Computed values

Compound  Space group  Case  Theory  Remark  Harmonic mean of the directional hole effective masses [mₑ]
triclinic Zr₂HfTiO₈  P1, triclinic  -0.5% biaxial strain in the (100) plane  LDA  doubtful  2.902
orthorhombic ordered Hf₀.₂₅Zr₀.₇₅O₂  Amm2, orthorhombic  -  rSCAN  doubtful  1.556
orthorhombic Te₂MoO₉  Cmmm, orthorhombic  -  PBEsol  doubtful  1.552
fluorite MgF2  Fm-3m  -  LDA  -  1.870
LiHNb2O6  R3  -  r²SCAN  -  1.748
orthorhombic K₂SbNbO₆  Pmm2, orthorhombic  -1% biaxial strain in the (100) plane  LDA  -  1.181
tetragonal Ba₂AlTaO₆  P4/mmm, tetragonal  -  PBE  doubtful  1.341
trigonal Cd₃PbS₃Se  P3m1, trigonal  -  PBEsol  -  0.409